## hydrogenated amorphous silicon nitride (SiN:H) with 20% H (modelled as Si44N62H26), reaction Si-N + H2 → Si-H + H-N of one molecule with one Si-N bond, at one 1.71 Å bond picked as typical, with the attacked Si bonded to 4 N, and the leaving N to 3 Si at angles of 117° and 126° to the bond, in the product
r²SCAN+rVV10 results
remark: the glass is a bond-switching model; the attacked bond doesn't fully break
d(Si–N) between the attacked and leaving atoms: 1.88 Å
r(Si_attacked–H_mol) for the molecule's attacking atom: 1.50 Å
distance of the transferred hydrogen from the incoming molecule's attacking hydrogen: 3.15 Å
interatomic distance between the departing N and the migrating H: 1.04 Å

## hydrogenated amorphous silicon carbonitride (SiCN:H) with 21% H (modelled as Si46N32C26H28), reaction Si-N + HF → Si-F + H-N of one molecule with one Si-N bond, at one 1.77 Å bond picked for a low transition state, with the attacked Si bonded to 1 H and 3 N, and the leaving N to 3 Si at angles of 113° and 116° to the bond, in the product
r²SCAN+rVV10 results
remark: the glass is a bond-switching model
d(Si–N) between the attacked and leaving atoms: 2.96 Å
Si–F distance (attacked atom to the molecule's F): 1.62 Å
distance between the attacking molecule's fluorine and the transferring hydrogen: 2.71 Å
interatomic distance between the departing N and the migrating H: 1.02 Å

## amorphous Si3N4, reaction Si-N + HF → Si-F + H-N of one molecule with one Si-N bond, at one 1.78 Å bond picked for a low transition state, with the attacked Si bonded to 4 N, and the leaving N to 3 Si at angles of 116° and 125° to the bond, with the molecule beside it, before it reacts
r²SCAN+rVV10 results
remark: a learned potential made the glass
d(Si–N) between the attacked and leaving atoms: 1.78 Å
Si–F distance (attacked atom to the molecule's F): 2.90 Å
distance between the attacking molecule's fluorine and the transferring hydrogen: 1.04 Å
interatomic distance between the departing N and the migrating H: 3.28 Å

## hydrogenated silicon-rich silicon nitride (SRN, a-SiN:H, H atomic fraction 13%) represented by Si52N56H16, reaction Si-N + HF → Si-F + H-N of one molecule with one Si-N bond, at one 1.78 Å bond picked for a low transition state, with the attacked Si bonded to 3 N and 1 Si, and the leaving N to 3 Si at angles of 103° and 113° to the bond, in the product
r²SCAN+rVV10 results
remark: the glass is a bond-switching model; the attacked bond doesn't fully break
d(Si–N) between the attacked and leaving atoms: 2.15 Å
Si–F distance (attacked atom to the molecule's F): 1.65 Å
distance between the attacking molecule's fluorine and the transferring hydrogen: 2.09 Å
interatomic distance between the departing N and the migrating H: 1.03 Å

## hydrogenated amorphous SiCN with 39 atomic percent hydrogen (simulated as Si36N22C28H54), reaction Si-N + HBr → Si-Br + H-N of one molecule with one Si-N bond, at one 1.77 Å bond picked as typical, with the attacked Si bonded to 3 N and 1 C, and the leaving N to 3 Si at angles of 118° and 122° to the bond, in the product
r²SCAN+rVV10 results
remark: the glass is a bond-switching model
d(Si–N) between the attacked and leaving atoms: 3.46 Å
Si–Br distance (attacked atom to the molecule's Br): 2.31 Å
distance between the attacking molecule's bromine and the transferring hydrogen: 4.28 Å
interatomic distance between the departing N and the migrating H: 1.02 Å

## amorphous phase of Si4O5N2, reaction Si-N + HF → Si-F + H-N of one molecule with one Si-N bond, one 1.62 Å bond screened for a low transition-state energy, first shell of attacked Si: 3 N and 1 O, of leaving N: 2 Si at 142° from the bond, results at the TS geometry
r²SCAN+rVV10 results
remark: a learned potential made the glass; the highest of 3 saddles; the attacked bond doesn't fully break; a higher saddle may lie on the way
d(Si–N) between the attacked and leaving atoms: 1.68 Å
Si–F distance (attacked atom to the molecule's F): 2.97 Å
distance between the attacking molecule's fluorine and the transferring hydrogen: 1.22 Å
interatomic distance between the departing N and the migrating H: 1.23 Å

## amorphous Si2N2O, reaction Si-N + NH3 → Si-NH2 + H-N of one molecule with one Si-N bond, at one 1.75 Å bond picked as typical, with the attacked Si bonded to 4 N, and the leaving N to 3 Si at angles of 90° and 151° to the bond, in the product
r²SCAN+rVV10 results
remark: a learned potential made the glass
d(Si–N) between the attacked and leaving atoms: 2.89 Å
Si–N distance (attacked atom to the molecule's N): 1.67 Å
distance between the attacking molecule's nitrogen and the transferring hydrogen: 2.43 Å
interatomic distance between the departing N and the migrating H: 1.02 Å

## amorphous SiOCN with 11 at.% H (Si40O40N18C10H14 model), reaction Si-N + NH3 → Si-NH2 + H-N of one molecule with one Si-N bond, at one 1.73 Å bond picked as typical, with the attacked Si bonded to 2 O, 1 N and 1 C, and the leaving N to 3 Si at angles of 116° and 118° to the bond, with the molecule beside it, before it reacts
r²SCAN+rVV10 results
remark: the glass is a bond-switching model
d(Si–N) between the attacked and leaving atoms: 1.73 Å
Si–N distance (attacked atom to the molecule's N): 4.77 Å
distance between the attacking molecule's nitrogen and the transferring hydrogen: 1.02 Å
interatomic distance between the departing N and the migrating H: 4.84 Å

## amorphous SiBCN with 8 at.% H (Si28B24N54C8H10 model), reaction Si-N + H2 → Si-H + H-N of one molecule with one Si-N bond, at one 1.9 Å bond picked for a low product, with the attacked Si bonded to 3 N and 1 C, and the leaving N to 1 B and 2 Si at angles of 103° and 154° to the bond, in the product
r²SCAN+rVV10 results
remark: the glass is a bond-switching model; other bonds change too
d(Si–N) between the attacked and leaving atoms: 3.23 Å
r(Si_attacked–H_mol) for the molecule's attacking atom: 1.46 Å
distance of the transferred hydrogen from the incoming molecule's attacking hydrogen: 2.24 Å
interatomic distance between the departing N and the migrating H: 1.02 Å